According to r2SCAN meta-GGA, a near-interface arsenic vacancy in the Al2O3/In-terminated InAs(001) stack (2.0 Å into the InAs from interface 1, the upper cation-terminated (001) face of InAs against Al2O3) (remark: one site in one model; one charge is only metastable; includes a wider rearrangement of the stack; the same calculation in HSE06 missed its lab check) has a Fermi level position above the InAs VBM where the stable charge state changes between -2 and -3 of 0.90 eV.